Calculated properties

| Crystal | Symmetry | Case | Method | Result |
|---|---|---|---|---|
| aluminum fluoride Al8F25 | P-42m, tetragonal | - | hybrid DFT (HSE06) | calculated band gap 7.17 eV |
| NaNi30Zn20InGe4 | C2/m | (001) surface | RPBE | adsorption energy of O by RPBE 0.23 eV; adsorption energy of CO by RPBE -1.31 eV; adsorption energy of O less that of CO by RPBE 1.54 eV |
| NaAlO2 | Pnma | - | r2SCAN+rVV10 | bulk modulus 94 GPa |
| lithium lead fluoride LiPbF3 | Pnma, orthorhombic | - | hybrid DFT (HSE06) | calculated band gap 5.51 eV |